Simulation summary

We ran DFT (r2SCAN) on trigonal Y9Si46 (P321, #150) (nonmagnetic calculation) and found that its atomic volume is 20.3 A^3/atom.

We ran r2SCAN+U on orthorhombic BaLaMnF7 (P2_12_12_1, #19) and found that its ρ_calc is 5.26 g cm⁻³ and its energy relative to competing phases is 23 meV per atom.

We ran DFT (r2SCAN) on orthorhombic Fe6GaAl5 (Cmmm, #65) and found that its modulus of rigidity is 80 GPa and its Young's modulus E is 202 GPa.

We ran r2SCAN+rVV10 on tetragonal PbAuInO5 (P42_12, #90) and found that its atomic volume is 12.1 A^3/atom.

When monoclinic Ag3GaSnO5 (P2_1/c, #14) is calculated with r2SCAN+rVV10, the magnetic moment per atom is 0.00 μB per atom.

When monoclinic Sn2Ge (C2/m, #12) is calculated with DFT (r2SCAN), the formation energy per atom is 0.03 eV/atom.

We ran DFT (r2SCAN) on hexagonal ZrMnSi (P-62m, #189) and found that its calculated VBM–CBM gap is 0.00 eV.

When the (011) surface of Y6Fe2Ga (Immm) is calculated with DFT (r2SCAN), the E_surf is 1.19 J m-2.

We ran DFT (r2SCAN) on orthorhombic BaMn3S4 (Pma2, #28) and found that its atomic volume is 25.3 A^3/atom.

When the (11-20) surface of Ca3Si4 (P63/m) is calculated with DFT (r2SCAN), the E_surf is 0.93 J m-2.

When orthorhombic LaIrS3 (Pnma, #62) is calculated with HSE06 with spin-orbit coupling, the calculated VBM–CBM gap is 1.46 eV.

When tetragonal Fe4Al3 (I4/mmm, #139) is calculated with DFT (r2SCAN), the atomic volume is 12.7 A^3/atom.

We ran DFT (r2SCAN) on triclinic PdB (P-1, #2) and found that its atomic volume is 11.4 A^3/atom.

When the (10-12) facet of hexagonal Sc2Co3Si (P6_3/mmc, #194) (nonmagnetic calculation) is calculated with DFT-PBEsol, the WF is 3.38 eV.

We ran DFT (r2SCAN) on tetragonal NaMn2NS (P4mm, #99) and found that its atomic volume is 17.0 A^3/atom.

We ran r2SCAN+DMFT at 600 K with a fixed double counting on cubic CrCoRuSi (F-43m, #216) (double counting: fixed, bands: r2scan, kelvin: 600) and found that its DMFT magnetic-ion character of the band-edge states (lesser of the two edge values, 0 if there is no gap or a broad band defines it) is 0.00 %.

When Y3Zr3CoSb2 (P-62m) is calculated with DFT-PBEsol, the formation energy per atom is -0.63 eV/atom.

We ran r2SCAN+U on cubic cobalt(II) oxide (Pm-3n, #223) and found that its formation energy per atom is -1.13 eV/atom. When CoO (cubic, Fm-3m) is measured, the formation enthalpy is -239.3 kJ/mol (298 K).

When TiTcO4 (P21/c) is calculated with DFT (r2SCAN), the K0 is 236 GPa.

When Cu2OsTaO6 (R-3) is calculated with r2SCAN+U, the K0 is 234 GPa.

We ran r2SCAN+U on Rb4AgCuAuF11 (P42/mmc) and found that its formation energy per atom is -2.18 eV/atom.

When orthorhombic Ag2ZnSnS3 (Ima2, #46) is calculated with r2SCAN+rVV10, the calculated smallest direct gap is 1.15 eV.

When InSi6 (P-3m1) is calculated with DFT (r2SCAN), the atomic volume is 21.4 A^3/atom.

We ran LDA+U, by the generalised Bloch theorem on monoclinic nickel ferrite (C2/m, #12) and found that its spin-spiral stabilisation energy relative to the most stable collinear order (generalised Bloch theorem) is 9.6 meV per magnetic atom and its spin-spiral period from the generalized Bloch theorem is 21 Å.